thallium bismuth selenide in R-3m was studied in LDA, where its volume per atom equals 28.6 Å³/atom.